Crystal  Space group  System  Theory  Remark  Result
4H-SiC  -  vacancy-fluorine pair (VC–FC), 4H polytype, charge +2, spin 1/2, on the quasi-cubic site of C and the quasi-cubic site of C, about C1 symmetry, nucleus: C with 4 Si at 1.86 to 1.90 Å, 4.85 Å from the atom with the most spin  DD-PBE0 on HSE06 geometries  -  carbon-13 contact hyperfine coupling 24.6 MHz; ¹³C anisotropic hyperfine parameter b (A∥ = a + 2b) 4.79 MHz; integrated spin magnetization in the atom's Voronoi volume 0.050 electrons
C  Fd-3m  B on C's site next to a vacancy of C, charge -1, spin 1, about C3v symmetry, nucleus: C with 4 C at 1.50 to 1.55 Å, 1.5 Å from the atom with the most spin, mean of 6 alike  r2SCAN on HSE06 geometries  in a test radical the isotropic part was over 25% off the all-electron value  carbon-13 contact hyperfine coupling -7.19 MHz; ¹³C anisotropic hyperfine parameter b (A∥ = a + 2b) 1.08 MHz